Calculated properties

rev-vdW-DF2 with HSE06 band edges gives Nb substituting for Si in beta-N₄Si₃ (chemical potentials referenced to the elemental phases) (remark: not checked against measurements) a defect formation energy at mid-gap of 3.05 eV and a thermodynamically stable charge state at EF = E_VBM + Eg/2 of 0.00 e.

r2SCAN gives an In atom (bonded to 6 O; 3.91 Å from the defect) at an O vacancy holding one H (charge -1; as H on metal; the missing O was bonded to 2 In and 1 Ga; nearest metals Ga at 1.7 Å, In at 1.8 Å, In at 2.2 Å, Ga at 3.3 Å and Zn at 3.5 Å) in non-crystalline InGaZnO₄ formed by cooling at 3 kelvin per picosecond (remark: not checked against measurements; a learned potential made the glass; it may ionize in a larger cell; metals trap two of the electrons, and in HSE06 such forms are almost never as stable as charge +1; without the cell's charged background, about 0.2 eV higher per unit of positive charge; with the core hole its sign may differ) an In 1s binding energy shift in the initial-state approximation, relative to the In mean in the pristine film of 0.10 eV and an initial-state In 1s core-level shift (CLS) from the same atom's binding energy in the pristine structure of -0.15 eV.

transition-state theory on HSE06-D3(BJ)//r2SCAN+rVV10 gives the reaction O-[C4H12NSi]* + HfCpCl3 → O-Hf(C5H5)Cl2* + [C4H12NSi]Cl (HfCpCl3 = trichloro(cyclopentadienyl)hafnium) at a full inhibitor layer of bis(dimethylamino)dimethylsilane (bound by SiMe2(NMe2)2 + H* → SiC4H12N* + C2H7N; 1.7 per nm²) on amorphous HfO2 with 6.7 OH per nm² (1.19 nm² cell, gas at 10 Pa) (remark: not checked against measurements; an unconfirmed saddle; one patch of a glass that a learned potential made; with estimated vibrations) a common logarithm of the net per-site reaction rate in s⁻¹ at 150 °C, competition from other reactions ignored of -18.4, a common logarithm of the net per-site reaction rate in s⁻¹ at 250 °C, competition from other reactions ignored of -15.3 and a common logarithm of the net per-site reaction rate in s⁻¹ at 350 °C, competition from other reactions ignored of -13.1.

rev-vdW-DF2 gives CH₂ on p(2×2)-O/Ir(111), 0.25 ML O in fcc hollows (0.98 intact molecules per nm²) (remark: partly dissociated, with a bond stretched by over 18%; at best metastable, as a reacted form is lower in r2SCAN+rVV10) a shortest C(adsorbate)-Ir(surface) bond length of 2.03 angstrom.

r2SCAN + transition-state theory with a kT/h prefactor gives a Ge dangling bond (backed by three Ge) near the interface of Al2O3 on Ge(001) (0.7 Å into the Ge from interface 1, the upper (001) face of Ge against Al2O3, total charge +1, reaction: Ge-H + H on an anion → bare Ge + H2) (remark: one path at one site in one model; an end point may not be fully relaxed; not checked against measurements) a log10 kr (s⁻¹, ZPE-corrected, T = 125 °C) of -4.7 and a log10 kr (s⁻¹, ZPE-corrected, T = 400 °C) of 2.7.

rev-vdW-DF2//r2SCAN+rVV10 gives the reaction O-Sn(NMe2)3* + OH → O-Sn(NMe2)2(OH)* + NMe2 (ligand's substitution by a radical; following O-H* + Sn(NMe2)4 → O-Sn(NMe2)3* + HNMe2; the grafted Sn is bonded to one O of the surface) on α-cristobalite SiO2(101) with 4.9 single silanols per nm² (1.63 nm² cell) (remark: not checked against measurements; an electron probably moves on adsorption; the surface has already gained unpaired spins) a reactant adsorption energy (negative if bound) of -2.17 eV.

ωB97M-V//ωB97X-D3(BJ) predicts that the gas-phase dissociation SiH2(nBu) → SiH(nBu) + H (remark: not checked against measurements) has a bond dissociation energy at 0 K of 2.71 eV.

r2SCAN gives Mn substituting for Mo in Mo₂N in I4₁/amd, tetragonal (remark: not checked against measurements; the host's order may not be its lowest; the perfect host can distort, which makes this less sure; may not be converged with the cell's size) a solution energy of Mn relative to bulk Mn and bulk Mo of -0.59 eV.

RPBE gives Al_2 cluster on the clean TiN(100) surface (lowest-energy structure found, unreacted with the surface) (remark: the same calculation in r2SCAN+rVV10 missed its lab check) a cluster binding energy per atom vs. separated adatoms on the surface (positive = bound) of 0.39 eV, a dissociation energy for loss of one atom as an isolated adatom of 0.79 eV, a ΔE per atom relative to bulk metal of 0.67 eV and an E_bind per atom, free-atom reference (positive = stable) of 2.49 eV.

RPBE-D3//r2SCAN+rVV10 predicts that RuO₄ adsorbate on a bare α-Al₂O₃(0001) slab (0.73 intact molecules per nm²) (remark: not checked against measurements; the gap nearly closes, so it's sensitive to the cell and method) has a ΔE_ads (negative means binding) of -1.41 eV.

optB88-vdW//rev-vdW-DF2 predicts that the Si-terminated hexagonal MoSi₂(10-11) surface with a layer of adsorbed N atoms (cell cross-section 1.07 nm^2) (remark: not checked against measurements; lies above a mixture of thinner and denser layers in rev-vdW-DF2) has an adlayer formation energy per adsorbate at 3.7/nm², with gas-phase N₂ as the reference state of -0.74 eV.

CCSD(T)//ωB97X-D3(BJ) predicts that the gas-phase dissociative ionization e⁻ + AlMe2(OiPr) → AlMe2⁺ + OiPr + 2 e⁻ (remark: not checked against measurements) has a minimum energy thermochemically required for the reaction at 0 K of 11.35 eV.